[ωB97M-V//ωB97X-D3(BJ)] gas-phase dissociation GaCl2(dmae)⁻ (rearranged) → GaCl(dmae)⁻ + Cl, dmae: 2-dimethylaminoethoxo (remark: not checked against measurements): dissociation energy at 0 K = 2.94 eV
[r2SCAN] amorphous In-Ga-Zn oxide (In:Ga:Zn = 1:1:4), O atom (bonded to 1 Ga and 2 Zn; 3.62 Å from the defect) at interstitial H (charge +1; as a hydroxyl; nearest metals Ga at 2.5 Å, Zn at 2.5 Å, Zn at 2.5 Å, Zn at 2.6 Å and Zn at 2.9 Å) (remark: such values missed their lab check; a learned potential made the glass): quadrupole coupling C_Q of ¹⁷O = 5.54 MHz, field-gradient asymmetry η = 0.49
[ωB97M-V//ωB97X-D3(BJ)] gaseous CoF(CO), name: carbonylfluorocobalt (remark: spin-contaminated): Co 3d share of the extra electron's orbital in the relaxed anion = 58 %, Co 4s share of the extra electron's orbital in the relaxed anion = 39 %, root-mean-square radius of the extra electron's orbital in the relaxed anion = 1.4 Å
[ωB97M-V//ωB97X-D3(BJ) (ωB97X-V for some structures)] gas-phase ligand exchange Ru(Me-amd)2(CO)2 + BH3 → RuH(Me-amd)(CO)2 + BH2N(C(CH3)(NCH3))(CH3), Me-amd: N,N'-dimethylacetamidinate (remark: not checked against measurements): reaction enthalpy at 298 K = -77.9 kJ/mol, Gibbs energy of reaction at 100 °C and 1 bar = -97.0 kJ/mol, Gibbs energy of reaction at 200 °C and 1 bar = -103.1 kJ/mol, Gibbs energy of reaction at 300 °C and 1 bar = -109.3 kJ/mol, Gibbs energy of reaction at 400 °C and 1 bar = -115.6 kJ/mol
[HSE06-D3(BJ)//r2SCAN+rVV10 with a ωB97M-V cluster correction] H-covered Si(001)-2×1, with its top two layers of Ge, reaction H* + H* → H2(g) (recombinative desorption) at the two atoms of one dimer (Ge-H and Ge-H), 2.36 nm² cell (remark: not checked against measurements; other bonds change too; the surface rearranged as it relaxed): reaction energy (to the separated products) = 1.51 eV, reaction energy (to the adsorbed products, before desorption) = 1.41 eV, desorption energy of the gaseous product = 0.10 eV
[CCSD(T)//ωB97X-D3(BJ)] the gas-phase dissociative ionization e⁻ + POBr → PBr⁺ + O + 2 e⁻ (remark: not checked against measurements): thermochemical threshold energy at 0 K = 15.37 eV
[B2GP-PLYP-D3(BJ)//ωB97X-D3(BJ)] the gas-phase dissociative electron attachment e⁻ + GaMe3(SMe2) → GaMe3⁻ + Me2S (remark: not checked against measurements): thermochemical threshold energy at 0 K = 0.80 eV
[B3LYP-D4/C-PCM] intermediate in the aqueous cleavage of the Si-C bond of Si(CH2SiH3)F2-CH2SiH3 (a cluster model of SiC or SiCO) by acid hydrolysis with H3O⁺, 3 further explicit waters, etchant at 1 mol/L, direct path with no adduct; at this point: with the bond whole: Si-C distance (bond to the leaving group) = 1.914 Å